DFT results

monoclinic ordered Zr0.5Ti0.5Si0.75Ge0.25 [Pm, monoclinic] / DFT (PBEsol) / energy of formation: -0.88 eV per atom
rhombohedral ordered K0.5Li0.5BiO3 [R3, rhombohedral] / MACE-MPA-0 (machine-learned potential) / elastic constant C44: 37.27 GPa / Poisson's ratio (Hill average): 0.253 / longitudinal speed of sound in a polycrystal: 4.164 km/s / transverse speed of sound in a polycrystal: 2.395 km/s / elastic Debye temperature: 325.7 K
body-centered cubic nickel / revPBE / net moment: 0.58 μB per atom [experiment: Ni (bcc, Im-3m): saturation moment per atom = 0.52 μB (film, grown on GaAs(100), thickness up to 3.5 nm)]
orthorhombic Fe2Co3Ni3 [Pmmm, orthorhombic], (001)-plane biaxial strain: +4.5% / DFT (PBEsol) / longest distance from Fe to its first shell of neighbours: 2.581 Å / strain normal to the (001) plane: -6.157 %
tetragonal Au2ZnSnSe4 [I-42m, tetragonal] / DFT (PBEsol) / lattice constant a: 5.844 Å / lattice constant c: 11.97 Å / density: 7.259 g/cm³ / mean distance to the nearest neighbour: 2.514 Å
Si [Pm-3m], at 10 GPa / GFN1-xTB (tight binding) / bulk modulus: 162 GPa [experiment: Si (Fd-3m) at ambient pressure: bulk modulus = 99 GPa (experimental reference value)]
alpha-selenium monobromide, external pressure of 2 GPa / rev-vdW-DF2 / hole mass (harmonic mean over directions): 0.453 m_e
BiTaO2Se2 [Cmmm] / DFT (PBE) / density of states within about 0.2 eV of the Fermi level: 0.362 states/eV per atom
monoclinic potassium tetrafluoroargentate(II) [C2/m, monoclinic] / r2SCAN+D3(BJ) / energy relative to the Cmmm structure: -86.18 meV/atom
rhombohedral BAl4As3Sb2 [R3m, rhombohedral] / PET-OMat-S (machine-learned potential) / energy of formation: -0.05 eV per atom
In5PAs2Sb2 [Imm2], +1.5% biaxial strain in the (001) plane / DFT (PBE) / lattice constant a: 4.538 Å / lattice constant b: 22.65 Å / lattice constant c: 6.218 Å / density: 5.188 g/cm³ / mean distance to the nearest neighbour: 2.693 Å / shortest distance from Sb to its first shell of neighbours: 2.839 Å
tetragonal lead titanate [P4mm, tetragonal], +0.8% axial strain in the [110] direction / r2SCAN meta-GGA (remark: doubtful) / mean electron mass: 0.92 electron masses